First-principles data

crystal	symmetry	method	calculated minimum direct band gap [eV]
Rb2NaLiZn2Se4	C222	vdW-DF2	1.160